Simulation summary

At the r2SCAN molecular dynamics level, the Si PKA in Si in #227 (bonded to 4 Si, 144-atom cell at 0 K, kicked about 3° off [210], 38° from pointing at a bonded neighbour, on a line that passes 1.4 Å from the Si atom 3.6 Å ahead) (remark: not checked against measurements; may be too low, as the damage wasn't relaxed) shows an E_d (any lasting lattice damage) of 16.4 eV and a minimum recoil energy to create a vacancy–interstitial pair of either the recoiling atom or another atom of 16.4 eV.

At the r2SCAN molecular dynamics level, the O PKA in Si2N2O (sinoite structure, axes c < b < a, bonded to 2 Si, 200-atom cell at 0 K, kicked along [0.34 -0.12 -1], 70° from pointing at a bonded neighbour, on a line that passes 0.9 Å from the N atom 3.4 Å ahead) (remark: this method missed its lab check in oxides) shows an E_d (any lasting lattice damage) of 10.4 eV and a minimum recoil energy to create a vacancy–interstitial pair of either the recoiling atom or another atom of 10.4 eV.